First-principles data

With r2SCAN meta-GGA, we obtain for substitutional Fe on the Mo site at the maximum of the generalized stacking fault energy (GSFE) curve for 1/2[11-1] slip on the (112) plane in Mo (Im-3m, no. 229) a Bader charge of Fe (on the site nearest the fault plane) of -0.11 e, a distance from Fe to its nearest atom (on the site nearest the fault plane) of 2.629 Å, a Bader charge of Fe (far from the fault) of 0.00 e, a distance from Fe to its nearest atom (far from the fault) of 2.722 Å and a relaxation volume (far from the fault) of -2.8 Å³.

With r²SCAN+rVV10, we obtain for Fe adatom on freestanding N-doped divacancy graphene with 4 N atoms substituted at the vacancy edge (where the atom settles on the sheet) a Bader charge of Fe of 1.23 e, a Hirshfeld moment of Fe of 1.99 μB, a net spin moment of 2 μB and a shortest Fe-N distance of 1.89 Å.

Calculations on Fe_Ag at the (111) CTB in Ag (Fm-3m, no. 225) with r2SCAN meta-GGA (remark: an electronic state is unsure) yield a Bader charge of Fe (on the site nearest the fault plane) of 0.50 e, a distance from Fe to its nearest atom (on the site nearest the fault plane) of 2.862 Å, a Bader charge of Fe (far from the fault) of 0.50 e, a distance from Fe to its nearest atom (far from the fault) of 2.86 Å and a relaxation volume (far from the fault) of -3.4 Å³.

Calculations on Fe migration by the vacancy mechanism in RuAl (Pm-3m) (on Ru's site, paired with a vacancy of Ru) with r2SCAN meta-GGA yield a Bader charge of Fe (in the lowest state) of -0.15 e, a magnetic moment of Fe (in the lowest state) of 2.78 μB, a relaxation volume (in the lowest state) of -0.6 Å³, a shortest Fe-Al distance (in the lowest state) of 2.63 Å and a shortest Fe-Ru distance (in the lowest state) of 2.75 Å.

With rev-vdW-DF2, we obtain for one Fe atom on free-standing pristine monolayer 1H-TaS2 (where it lands) a Bader charge of Fe of 0.60 e, a Hirshfeld moment of Fe of 2.69 μB, a net spin moment of 4.66 μB, a shortest Fe-S distance of 2.15 Å and a shortest Fe-Ta distance of 2.79 Å.

Calculations on Fe substituting for Al at the (110) antiphase boundary in RhAl (Pm-3m, no. 221) (R = 1/2[1-11], after in-plane sliding away from the ideal structure) with r2SCAN meta-GGA yield a Bader charge of Fe (on the site nearest the fault plane) of 0.64 e, a distance from Fe to its nearest atom (on the site nearest the fault plane) of 2.541 Å, a Bader charge of Fe (far from the fault) of 0.70 e, a distance from Fe to its nearest atom (far from the fault) of 2.591 Å and a relaxation volume (far from the fault) of 0.2 Å³.

Calculations on interstitial Fe at the coherent twin boundary on (111) in Si (Fd-3m) (charge 0) with r2SCAN meta-GGA yield a Bader charge of Fe (on the lowest site in the fault) of -0.07 e, a distance from Fe to its nearest atom (on the lowest site in the fault) of 2.196 Å, a Bader charge of Fe (far from the fault) of 0.22 e, a distance from Fe to its nearest atom (far from the fault) of 2.389 Å and a relaxation volume (far from the fault) of 0.4 Å³.

With rev-vdW-DF2, we obtain for Fe adatom on a free-standing 1H-NbS2 monolayer containing a single top-layer S vacancy (at its adsorption site for approach from above) a Bader charge of Fe of 0.29 e, a Hirshfeld moment of Fe of 2.96 μB, a net spin moment of 3.42 μB, a shortest Fe-S distance of 2.30 Å and a shortest Fe-Nb distance of 2.60 Å.